Calculated properties

- MnAgIn2Te4 (I-42m), -3% biaxial strain in the (001) plane: DFT-PBEsol magnetization M 0.52 Bohr magnetons per atom
- GaAlLi2K4P4 (I222), pressure: 4 GPa: DFT-HSE06 theoretical direct band gap 2.816 eV, direction-averaged hole mass mh (harmonic mean) 0.947 mₑ